[DFT-PBEsol] SrAg4Ge2 (P2/m), neutral Ag interstitial (Ag_i), 28-atom cell, from the pure elements: energy of formation = 1.68 eV
[HSEsol] NbRh(110) slab (Pmma), 3.7 Å film: density of states within about 0.2 eV of the Fermi energy = 0.495 states/eV per atom
[hybrid DFT (HSE06)] ordered Hf0.5Ti0.5S2(100) slab (P21), 17.4 Å film: ionisation energy = 6.63 eV
[PBEsol+DMFT] PdSe (P42/mmc), As-on-Se substitution (AsSe), 12.5% As: largest screened d-shell local moment in the paramagnetic phase = 0.024 μ_B, maximum instantaneous local moment of a d shell = 0.814 μ_B
[r²SCAN+D3(BJ)-ATM] ZnGa4As4S(11-20) slab (R3m), 6.0 Å film: E_surf = 0.83 J m-2
[PET-OMAD-S (machine-learned potential)] Sr2AuGa4Ge3 (P-4m2), Hg-on-Au substitution (HgAu), 1 in 4: ΔE_sub = 0.62 eV
[PBEsol+D3(BJ)] Sr9In3O2 (P-3m1), neutral In interstitial (In_i), 28-atom cell: density of states within about 0.4 eV of the Fermi energy = 0.868 states/eV per atom
[r²SCAN+rVV10] HfCu2(11-20) slab (P6/mmm), 6.3 Å film: density of states within about 0.2 eV of the Fermi energy = 0.967 states/eV per atom